DFT results

Within HSE06, Ba2CuSi in R3m is found to have a bulk modulus K of 16 GPa.

Within PBEsol, HfThSi2O8 in I-4m2 is found to have a bulk modulus K of 197 GPa.

GeTiO4 in P2/c was studied in r²SCAN, where its bulk modulus K equals 247 GPa.

Within PBEsol, Ta2NbN3 in P-62c is found to have a bulk modulus K of 319 GPa.

PdAgN2 in R-3m was studied in PBEsol, where its bulk modulus K equals 178 GPa.

Ti3Zn2Si in P4/mmm was studied in PBEsol, where its bulk modulus K equals 129 GPa.

ScPdIn2 in P4/mmm was studied in PBEsol, where its bulk modulus K equals 96 GPa.

Within LDA, Ba2CaTe3 in P-3m1 is found to have a bulk modulus K of 38 GPa.

H2InBr5 in P1 was studied in PET-OMat-S+D3(BJ) (machine-learned potential), where its bulk modulus K equals 7 GPa.

Within PET-OMat-S (machine-learned potential), Ti2WNi in P4/mmm is found to have a bulk modulus K of 164 GPa.

Ca3AuAl3Si2 in P-62m was studied in PBEsol, where its bulk modulus K equals 74 GPa.

ZrTiSi in I4/mmm was studied in PBEsol, where its bulk modulus K equals 141 GPa.

Hf4C2SbP in P-6m2 was studied in PBEsol, where its bulk modulus K equals 170 GPa.

CaMgPd2Ga2 in P-3m1 was studied in PBEsol, where its bulk modulus K equals 73 GPa.

V2MoFe in F-43m was studied in MACE-MPA-0 (machine-learned potential), where its bulk modulus K equals 238 GPa.

Within PBEsol, IrCuAl2 in P4/mmm is found to have a bulk modulus K of 181 GPa.